First-principles data

Rh(hfac)(CO)₂ + SiH₂Cl₂ → RhH(SiHCl₂)(hfac)(CO)₂ (gas phase, oxidative addition), hfac: hexafluoroacetylacetonate by ωB97X-D3(BJ) => Hirshfeld charge on the Rh in the product 0.28 e